Q: What does r²SCAN give for Rb2BaThSe4 in P2/m?
A: The average Ba-site bond length (6 nearest neighbors) is 3.244 Å.

Q: What does HSE06 give for B2 MnPd in Pm-3m (-2.4% biaxial strain in the (001) plane) (remark: not the ground state)?
A: The min. optical phonon freq. at Γ (imag. as negative) is 191.2 1/cm.

Q: What does r²SCAN give for fluorite-type cobalt disilicide in Fm$\bar{3}$m ((001)-plane biaxial strain: +1%)?
A: The crystal density is 5.051 g/cm3, the average nearest-neighbor distance is 2.308 Å, the d$_{min}$(Co–first shell) is 2.308 Å, the maximum first-shell bond length around cobalt is 2.308 Å and the ε$_⊥$ (normal to the (001) plane) is -1.170 %.
Measurements on unstrained CoSi2 (Fm-3m) find a density of 4.9 g/cm³ (300 K).

Task: estimate the PBEsol result for rhombohedral Mg$_2$Pb$_3$S$_5$ in R$\bar{3}$m.
Answer: hole effective mass (harmonic mean over directions) 0.262 m_e